non-crystalline InGaZnO4 formed by cooling at 3 kelvin per picosecond, O atom (bonded to 2 In and 1 Ga; 3.64 Å from the defect) at interstitial H (charge -1; as a hydroxyl; nearest metals Ga at 2.4 Å, Ga at 2.4 Å, Zn at 2.6 Å, Ga at 3.2 Å and Ga at 3.3 Å)
functional: LAK on r2SCAN geometries
remark: such values missed their lab check; a learned potential made the glass; it may ionize in a larger cell; metals trap two of the electrons, and in HSE06 such forms are almost never as stable as charge +1
¹⁷O NMR quadrupolar coupling parameter C_Q: 3.48 MHz

amorphous In-Zn oxide (In:Zn = 1:5), O atom (bonded to 4 Zn at 1.96 to 2.16 Å), defect-free, quenched sample 4
functional: HSE06 on r2SCAN geometries
remark: such values missed their lab check; a learned potential made the glass
¹⁷O NMR quadrupolar coupling parameter C_Q: 2.39 MHz

amorphous Ga-Zn oxide (Ga:Zn = 1:1), O atom (bonded to 2 Ga and 1 Zn; 2.80 Å from the defect) at an O vacancy holding two H (charge 0; as two H on metals; the missing O was bonded to 2 Ga and 1 Zn; nearest metals Ga at 1.7 Å, Ga at 2.0 Å, Zn at 2.4 Å, Zn at 3.0 Å and Zn at 3.3 Å)
functional: LAK on r2SCAN geometries
remark: such values missed their lab check; a learned potential made the glass
¹⁷O NMR quadrupolar coupling parameter C_Q: 4.91 MHz

amorphous oxide with a metal composition of In:Ga:Zn = 3:2:1, O atom (bonded to 2 In, 1 Ga and 1 Zn; 3.57 Å from the defect) at an O vacancy holding one H (charge +1; as H on metal; the missing O was bonded to 1 In, 2 Ga and 1 Zn; nearest metals Ga at 1.9 Å, In at 2.4 Å, Zn at 2.5 Å, Ga at 2.6 Å and Ga at 3.5 Å)
functional: LAK on r2SCAN geometries
remark: such values missed their lab check; a learned potential made the glass; the sign means little, as η is near 1
¹⁷O NMR quadrupolar coupling parameter C_Q: -2.21 MHz

amorphous ternary oxide containing indium and zinc in a mole ratio of 1 to 1, O atom (bonded to 2 In and 2 Zn; 3.26 Å from the defect) at an O vacancy (charge +2; the missing O was bonded to 4 In; nearest metals In at 1.7 Å, In at 2.5 Å, In at 2.7 Å, In at 2.7 Å and Zn at 3.5 Å)
functional: DFT-r2SCAN
remark: such values missed their lab check; a learned potential made the glass; the structure isn't a minimum in HSE06
¹⁷O NMR quadrupolar coupling parameter C_Q: 2.35 MHz
EFG asymmetry parameter η: 0.53

amorphous ternary oxide containing gallium and zinc in a mole ratio of 1 to 2, O atom (bonded to 4 Zn; 2.68 Å from the defect) at an O vacancy holding two H (charge 0; as two H on metals; the missing O was bonded to 1 Ga and 3 Zn; nearest metals Ga at 1.7 Å, Zn at 2.2 Å, Zn at 2.4 Å, Zn at 2.5 Å and Zn at 3.3 Å)
functional: LAK on r2SCAN geometries
remark: such values missed their lab check; a learned potential made the glass; includes a lasting rearrangement of the glass
¹⁷O NMR quadrupolar coupling parameter C_Q: 2.80 MHz

amorphous In-Ga-Zn oxide (In:Ga:Zn = 3:1:2), O atom (bonded to 2 Ga and 1 Zn; 3.07 Å from the defect) at an O vacancy holding two H (charge 0; as two H on metals; the missing O was bonded to 2 In, 1 Ga and 1 Zn; nearest metals In at 2.0 Å, In at 2.2 Å, Ga at 2.3 Å, Zn at 2.8 Å and Ga at 3.3 Å)
functional: DFT-r2SCAN
remark: such values missed their lab check; a learned potential made the glass; includes a lasting rearrangement of the glass
¹⁷O NMR quadrupolar coupling parameter C_Q: 5.66 MHz
EFG asymmetry parameter η: 0.80

amorphous ternary oxide containing indium and gallium in a mole ratio of 1 to 5, O atom (bonded to 1 In and 2 Ga; to 3 Ga without the defect; 3.51 Å from the defect) at interstitial H (charge -1; as H on metal; nearest metals Ga at 1.5 Å, Ga at 2.7 Å, Ga at 2.9 Å, In at 3.2 Å and Ga at 3.3 Å)
functional: DFT-r2SCAN
remark: such values missed their lab check; a learned potential made the glass; usually not the lowest form at this charge; includes a lasting rearrangement of the glass
¹⁷O NMR quadrupolar coupling parameter C_Q: 6.28 MHz
EFG asymmetry parameter η: 0.59

amorphous In-Ga oxide (In:Ga = 1:2), O atom (bonded to 1 In and 2 Ga; 3.10 Å from the defect) at an O vacancy (charge +2; the missing O was bonded to 3 Ga; nearest metals Ga at 1.8 Å, Ga at 2.1 Å, Ga at 2.8 Å, In at 3.1 Å and Ga at 3.5 Å)
functional: HSE06 on r2SCAN geometries
remark: such values missed their lab check; a learned potential made the glass
¹⁷O NMR quadrupolar coupling parameter C_Q: 6.06 MHz

amorphous ternary oxide containing indium and zinc in a mole ratio of 5 to 1, O atom (bonded to 4 In at 2.14 to 2.28 Å), quenched sample no. 4, free of defects
functional: HSE06 on r2SCAN geometries
remark: such values missed their lab check; a learned potential made the glass; the sign means little, as η is near 1
¹⁷O NMR quadrupolar coupling parameter C_Q: -1.73 MHz

amorphous oxide with a metal composition of In:Ga:Zn = 2:1:1, O atom (bonded to 3 In and 1 Zn; 3.18 Å from the defect) at an O vacancy with one H 2.1 Å away (charge -1; as H on metal; the missing O was bonded to 2 Ga and 1 Zn; the metals nearest to the vacant site are Ga at 1.6 Å, Zn at 1.9 Å, Ga at 1.9 Å, Ga at 2.7 Å and Zn at 3.4 Å)
functional: HSE06 on r2SCAN geometries
remark: such values missed their lab check; a learned potential made the glass; it may ionize in a larger cell; metals trap two of the electrons, and in HSE06 such forms are almost never as stable as charge +1
¹⁷O NMR quadrupolar coupling parameter C_Q: -3.00 MHz

amorphous oxide with a metal composition of In:Ga:Zn = 5:1:6, O atom (bonded to 2 In and 1 Ga; to 3 In without the defect; 2.90 Å from the defect) at an O vacancy (charge +2; the missing O was bonded to 2 In and 2 Zn; nearest metals Zn at 2.2 Å, In at 2.2 Å, Zn at 2.6 Å, In at 2.6 Å and Ga at 3.3 Å)
functional: DFT-r2SCAN
remark: such values missed their lab check; a learned potential made the glass
¹⁷O NMR quadrupolar coupling parameter C_Q: 5.63 MHz
EFG asymmetry parameter η: 0.73

amorphous oxide with a metal composition of In:Ga:Zn = 4:1:1, O atom (bonded to 4 In; 3.60 Å from the defect) at an O vacancy holding one H (charge -1; as H on metal; the missing O was bonded to 4 In; nearest metals In at 1.9 Å, In at 1.9 Å, In at 2.2 Å, In at 2.7 Å and In at 3.9 Å)
functional: LAK on r2SCAN geometries
remark: such values missed their lab check; a learned potential made the glass; it may ionize in a larger cell; metals trap two of the electrons, and in HSE06 such forms are almost never as stable as charge +1; the sign means little, as η is near 1
¹⁷O NMR quadrupolar coupling parameter C_Q: -2.90 MHz

amorphous oxide with a metal composition of In:Ga:Zn = 1:3:6, O atom (bonded to 1 In, 1 Ga and 2 Zn; 3.15 Å from the defect) at an O vacancy holding two H (charge +2; as one H on metal and a hydroxyl; the missing O was bonded to 3 In and 1 Zn; nearest metals In at 2.2 Å, In at 2.4 Å, Zn at 2.5 Å, In at 3.1 Å and In at 3.2 Å)
functional: DFT-r2SCAN
remark: such values missed their lab check; a learned potential made the glass
¹⁷O NMR quadrupolar coupling parameter C_Q: -1.41 MHz
EFG asymmetry parameter η: 0.76

amorphous ternary oxide containing indium and gallium in a mole ratio of 3 to 1, O atom (bonded to 2 In and 1 Ga; 2.24 Å from the defect) at an O vacancy holding one H (charge +1; as H on metal; the missing O was bonded to 3 In and 1 Ga; nearest metals In at 2.0 Å, In at 2.1 Å, Ga at 2.1 Å, In at 2.7 Å and Ga at 3.7 Å)
functional: DFT-r2SCAN
remark: such values missed their lab check; a learned potential made the glass
¹⁷O NMR quadrupolar coupling parameter C_Q: 6.40 MHz
EFG asymmetry parameter η: 0.20

amorphous In2O3, O atom (bonded to 3 In; to 4 In without the defect; 3.14 Å from the defect) at an O vacancy holding two H (charge 0; as two H on metals; the missing O was bonded to 3 In; nearest metals In at 2.2 Å, In at 2.3 Å, In at 2.4 Å, In at 3.2 Å and In at 3.2 Å)
functional: LAK on r2SCAN geometries
remark: such values missed their lab check; a learned potential made the glass
¹⁷O NMR quadrupolar coupling parameter C_Q: 2.89 MHz